Within LDA, ZrTiSn2S2Se6 (Cm) (remark: doubtful: it includes the strain energy of another functional's geometry) is found to have a formation energy referenced to the P3m1 phases of TiSnSSe3 and ZrSnSSe3 of 1.997 meV per atom.